Calculated properties

When tin-doped HfO2, monoclinic P21/c polymorph, 6.25% cation-site doping (relaxed lattice parameters and positions (zero stress), one Hf30Sn2O64 SQS, no configurational averaging) is calculated with r²SCAN+rVV10, the mean Born effective charge of Sn is 4.54 e, the mean Born effective charge of Hf is 5.13 e and the mean Born effective charge of O is -2.55 e.
We ran r²SCAN ΔSCF on r²SCAN+rVV10 geometries on a C atom (bonded to 2 C and O) of intact adsorbed hexafluoroacetylacetone (enol) on (111) surface of TiN with a full oxygen overlayer where the next nitrogen layer would lie and hydrogen on every third oxygen atom (coverage = 1.08/nm2) (remark: its lab check passed, but had no case like this; an idealized termination; a bond of the surface opens) and found that its core-level C 1s binding energy (from the Fermi level, calibrated to one measured line) is 286.12 eV.
We ran PBE0-D3(BJ) on the gas-phase reaction MnF → Mn + F and found that its Mn-F distance to the leaving ligand in the reactant is 1.830 Å, its total Wiberg-Mayer bond order to the leaving ligand is 0.45, its relaxed force constant of the bond that breaks is 317 N/m, its Bader charge on the leaving ligand in the reactant is -0.78 e and its electronic dissociation energy to unrelaxed fragments is 463 kJ/mol.
When polar orthorhombic (Pca21) ZrO2 with Ba on 3.12% of the cation sites and compensating vacancies on 1.56% of the O sites ((111) film at -2% biaxial strain, one quasi-random Zr31BaO63 cell, single domain, axis 1 the long one and 3 along the polarization as counted from fluorite) is calculated with PBEsol (remark: not checked against measurements), the elastic constant C11 is 385 GPa, the elastic constant C22 is 344 GPa, the elastic constant C33 is 332 GPa, the elastic constant C23 is 114 GPa, the elastic constant C13 is 123 GPa and the elastic constant C12 is 157 GPa.
When the aqueous equilibrium [Hf(H2O)8]⁴⁺ + Cl⁻ ⇌ [HfCl(H2O)7]³⁺ + H2O is calculated with DLPNO-CCSD(T)/CBS//B3LYP-D4 plus ωB97M-V/SMD solvation with no outer waters (remark: the same calculation in ωB97M-V/SMD missed its lab check; the method's mean absolute error on like measurements is 9.5 log units), the log10 of the binding constant at 25 °C is 10.2.
When an O atom (bonded to 4 In; 2.69 Å from the defect) at an O vacancy (charge +2; the missing O was bonded to 4 In; nearest metals In at 2.2 Å, In at 2.4 Å, In at 2.4 Å, In at 2.7 Å and In at 4.0 Å) in non-crystalline In2O3 is calculated with HSE06 on r²SCAN geometries (remark: such values missed their lab check; a learned potential made the glass), the quadrupole coupling C_Q of ¹⁷O is 3.69 MHz.
When an isolated slab with 8 metal-atom layers built from bulk ferroelectric Pca21 HfO2 in the (010) orientation (uncapped clean surfaces, c-axis polar) is calculated with r²SCAN+rVV10 (remark: not checked against measurements), the spacing between cation layers 1 and 2 (counted from the surface, mean of both faces) is 2.250 Å, the spacing between cation layers 2 and 3 (counted from the surface, mean of both faces) is 2.691 Å, the spacing between cation layers 3 and 4 (counted from the surface, mean of both faces) is 2.319 Å and the spacing between cation layers 4 and 5 (counted from the surface, mean of both faces) is 2.689 Å.
We ran B2GP-PLYP-D3(BJ)//ωB97X-D3(BJ) on the gas-phase electron-impact dissociative ionization TaOF3 + e⁻ → F⁺ + TaOF2 + 2e⁻ (remark: not checked against measurements) and found that its thermochemical threshold energy at 0 K is 23.91 eV.
When the gas-phase dissociation GaMe2(GeH3)⁺ → GaMe(GeH3)⁺ + CH3 is calculated with ωB97M-V//ωB97X-D3(BJ) (remark: not checked against measurements), the dissociation energy at 0 K is 1.03 eV.
We ran a collision-limit estimate on ωB97M-V//PBE0-D3(BJ) on the gas-phase reaction [Ba(OiPr)2]2 → 2 Ba(OiPr)2 (remark: not checked against measurements) and found that its log10 of an upper bound on the high-pressure rate constant in s⁻¹ (200 °C) is -3.0, its log10 of an upper bound on the high-pressure rate constant in s⁻¹ (300 °C) is 1.3 and its log10 of an upper bound on the high-pressure rate constant in s⁻¹ (400 °C) is 4.3.
When cyclo[CCCHCHCH](ads) on Al3Ti(110), Al-terminated is calculated with RPBE//rev-vdW-DF2 (remark: the same calculation in rev-vdW-DF2 missed its lab check), the formation energy (against CH4(g) and H2(g)) is 7.27 eV.
We ran harmonic transition-state theory on RPBE//rev-vdW-DF2 on scission of surface-bound RhH(CO)4 into surface-bound RhH(CO)3 and CO on Rh(111) (remark: a bond is so stretched that an adsorbate may be little more than its pieces; the barrier may be far too high, as the path may not begin at the reactant's lowest pose; it probably has a faster way to split) and found that its log10 of the forward rate constant in s⁻¹ (200 °C) is 9.7, its log10 of the forward rate constant in s⁻¹ (300 °C) is 10.2 and its log10 of the forward rate constant in s⁻¹ (400 °C) is 10.5.
We ran LC-ωPBE-D3(BJ)/SMD//B3LYP-D4 on the Ta-O hydrolysis step in acidic wet etching of Ta2O5 (modeled by the TaO(OH)2-OTaO(OH)2 cluster) with aqueous H3O⁺ (1 M etchant, +4 explicit H2O, hydrolytic cleavage) (remark: this method missed its lab check; the change with temperature is unreliable; the metal has fewer neighbors than in many solids, so may react far more easily than its film; the metal may hold too few waters; ωB97M-V's barriers on metals are below measured ones; forms with a further bridge, which can be much lower, were left out) and found that its log10 of the Eyring rate per bond in s⁻¹ (80 °C, 1 mol/L of etchant) is 2.4 and its log10 of the Eyring rate per bond in s⁻¹ (160 °C, 1 mol/L of etchant) is 4.3.
When an O atom (bonded to 2 Ga and 1 Zn at 1.85 to 1.99 Å) in amorphous Ga-Zn oxide (Ga:Zn = 5:1) (defect-free, quenched sample 1) is calculated with r2SCAN (remark: such values missed their lab check; a learned potential made the glass), the quadrupole coupling C_Q of ¹⁷O is 3.04 MHz and the field-gradient asymmetry η is 0.58.
When Sb substituting for Si at the B20 CoSi(001)/O-terminated α-quartz SiO2(0001) coincidence interface (substituting for Si 1.3 Å from the interface plane, one solute atom per 1.54 nm², matched at 8:7 surface cells, rotated by 0°, SiO2 strained by 2.9% and 1.8%) is calculated with r2SCAN (remark: not checked against measurements; an idealized interface, with no sites tried inside the SiO2; the partner has distorted; the host has moments that may be an artifact; the interface was relaxed in a higher electronic state), the segregation energy from a substitutional site in bulk CoSi (negative if bound) is -1.69 eV.
We ran ωB97M-V//ωB97X-D3(BJ) on the gas-phase ion-pair formation e⁻ + Ge(CH2tBu)Cl3 → GeCl3⁻ + CH2tBu⁺ (rearranged) + e⁻ (remark: not checked against measurements) and found that its thermochemical threshold energy at 0 K is 5.78 eV.
We ran transition-state theory on r²SCAN+rVV10 on one NO molecule in Si28B6P4O75 model of BPSG with three B and two P for every 14 Si (at the diffusion bottleneck of one supercell, ring containing 5 Si, 3 B, 2 P and 10 O, centred 1.93 Å from the nearest atom of the undistorted network, closest approach N···O 2.33 Å) (remark: not checked against measurements; the glass is a bond-switching model; the search can miss sites where the gas takes an electron or reacts; uncertain by an order of magnitude or more; a real film may be far more permeable) and found that its log10 of the permeability in mol/(m s Pa) (that cell's, dilute gas, 25 °C) is -27.6, its log10 of the permeability in mol/(m s Pa) (that cell's, dilute gas, 200 °C) is -23.0, its log10 of the permeability in mol/(m s Pa) (that cell's, dilute gas, 400 °C) is -20.7 and its log10 of the permeability in mol/(m s Pa) (that cell's, dilute gas, 900 °C) is -18.1.
When an isolated system of one neutral helium atom and one neutral argon atom (zero of energy at infinitely separated atoms, lowest electronic state obtained) is calculated with scalar-relativistic CCSD(T) (remark: the same calculation in r2SCAN missed its lab check on noble gases' repulsion below 80 eV), the interaction energy (0.25 Å apart) is 623.1 eV, the interaction energy (0.3 Å apart) is 440.5 eV, the interaction energy (0.35 Å apart) is 317.7 eV, the interaction energy (0.4 Å apart) is 232.2 eV, the interaction energy (0.45 Å apart) is 172.0 eV and the interaction energy (0.5 Å apart) is 129.3 eV.
When a free-standing (011) film of 8 cation layers cut from polar orthorhombic (Pca21) ZrO2 (polar axis c, at +3% biaxial strain, with 1 × (OH⁻ added on the positive face and H⁺ added on the negative face) per 40 Å² cell) is calculated with r²SCAN+rVV10 (remark: not checked against measurements; includes the effect of the field from its faces' net charge), the excess energy per surface area (mean of both faces, relative to the equally strained crystal and free H2O at 0 K) is 1.355 J/m² and the energy relative to the bulk monoclinic (P21/c) phase without strain and free H2O at 0 K is 520.7 meV per cation.
When Si-Ge bond breaking by F⁻(aq) in SiGe modeled as a SiH(GeH3)F-GeH3 cluster (plus 3 explicit H2O, etchant conc. 1 M, proceeding associatively) is calculated with ωB97M-V/C-PCM//B3LYP-D4 (remark: this method missed its lab check; no saddle was found, so a constrained structure stands in for it; in ωB97M-V/SMD it lies below a neighboring minimum, so is no barrier from that side), the Gibbs energy of the first transition state relative to the separated reactants (Si-F forms, 25 °C) is 40.5 kJ/mol.
When an isolated system of one neutral iron atom and one neutral technetium atom (lowest electronic state found, classical scattering, repulsive part of the potential, vs. center-of-mass energy) is calculated with scalar-relativistic PBE0 (remark: not checked against measurements), the momentum-transfer cross section (at 100 eV) is 3.55 Å², the momentum-transfer cross section (at 300 eV) is 2.33 Å², the momentum-transfer cross section (at 1000 eV) is 1.35 Å² and the momentum-transfer cross section (at 3000 eV) is 0.722 Å².
We ran r²SCAN+rVV10 on a full inhibitor layer of (dimethylamino)trimethylsilane (bound by SiMe3(NMe2) → SiC3H9* + C2H6N*) on (0001) face of ruthenium with atomic oxygen adsorbed in one of every four hcp hollows (2×2 periodicity) (A = 1.76 nm², θ = 1.1 molecules nm⁻²) and found that its diameter of the widest opening once the most weakly held molecule is removed is 7.5 Å, its fraction of the surface covered by the molecules' van der Waals spheres is 0.61, its diameter of the widest opening is 3.3 Å and its mean height of the molecules' top atoms above the surface is 3.8 Å.
We ran r2SCAN on the Σ5 (310)[001] symmetric tilt grain boundary in rock-salt MgO (remark: not checked against measurements) and found that its work of separation is 1.51 J/m².
When the gas-phase dissociation SiF(OMe) → Si(OMe) + F is calculated with PBE0-D3(BJ)//ωB97X-D3(BJ) (remark: not checked against measurements), the bond dissociation energy at 0 K is 6.30 eV.
We ran rev-vdW-DF2 on Y_ad on free-standing ML 2H-MoS2 (remark: the same atoms are lower as another defect; such values missed their lab check) and found that its transition level above valence band (+1/0) is 1.04 eV, its transition level below conduction band (+1/0) is 0.69 eV, its transition level relative to the vacuum level (+1/0) is -5.12 eV, its transition level above valence band (0/-1) is 1.89 eV, its transition level below conduction band (0/-1) is -0.16 eV and its transition level relative to the vacuum level (0/-1) is -4.27 eV.
We ran rev-vdW-DF2//r²SCAN+rVV10 on the reaction O-H* + Si2H6 → O-SiH3* + SiH4 on non-crystalline Al2O3 with 7.2 surface OH groups per square nanometer (in-plane cell area 1.11 nm²) (remark: r2SCAN+rVV10 missed its lab check on barriers; includes a surface proton's move; one patch of a glass that a learned potential made; other bonds change too; the slab has a lower form) and found that its activation barrier (from the adsorbed state) is 1.00 eV.
We ran ωB97X-D3(BJ) on the transition state of the gas-phase reaction Si(CH3)2(N(CH3)2)2 + Si(OH)(OSiH3)3 → Si(CH3)2(N(CH3)2)(OSi(OSiH3)3) + HN(CH3)2 (singlet path; second reactant: a molecular model of a lone silanol; surface modeled: silica) and found that its H-N distance (forming bond) is 1.03 Å and its H-N Mayer bond order (forming bond) is 0.86.
When GaN (wurtzite), Zn content 12.5% and W content 4.17% of cation sites (relaxed lattice parameters and positions (zero stress), one Ga40Zn6W2N48 SQS, no configurational averaging) is calculated with HSE06 (remark: not checked against measurements), the lattice constant a is 3.212 Å and the lattice constant c is 5.202 Å.
We ran HSE06 (partly with r²SCAN force constants) + T-matrix and Boltzmann transport on V on Si's site in beta-Si3N4 (P63/m) (charge -1, 2 unpaired electrons, no free-carrier scattering, 1e20 defects/cm³, averaged over directions) (remark: the same calculation in r2SCAN missed its lab check on dopants that give free carriers; the defect's scattering is probably a little low; leaves out scattering by the defect's spin or reorientation; this method makes the pure crystal's conductivity far too high) and found that its lattice thermal conductivity at 200 K is 121 W/(m K), its lattice thermal conductivity at 400 K is 67.2 W/(m K) and its lattice thermal conductivity at 600 K is 48.4 W/(m K).
When the gas-phase reaction Si(CH3)3(N(CH3)2) + C6H5OH → Si(CH3)3(OC6H5) + HN(CH3)2 (second reactant: a molecular model of a phenolic hydroxyl; surface modeled: an oxidised carbon mask, or a resist) is calculated with ωB97M-V//ωB97X-D3(BJ) (remark: not checked against measurements; part of the path wasn't followed, so the barrier may be higher), the activation enthalpy at 298 K (from separated reactants, singlet path) is 44.4 kJ/mol.
When the N–vacancy complex (N_C–V_C) in cubic diamond (C) (q = -1, S = 1, approx. C3v) is calculated with HSE06 (remark: such values missed their lab check; not corrected for spin contamination), the zero-field splitting D (spin-spin part only) is 3401 MHz and the size of the zero-field splitting E (spin-spin part only) is 0.00 MHz.
We ran optB88-vdW//rev-vdW-DF2 on MoO2 adsorbate on Mo3Si(110), Si-terminated (remark: the same calculation in rev-vdW-DF2 missed its lab check) and found that its adsorption energy (negative if bound) is -5.75 eV and its formation energy (against Mo(s), H2O(g) and H2(g)) is -1.77 eV.